- Mg3 Ni4 Sc1 in P4/mmm: r2SCAN E_f -0.18 eV/atom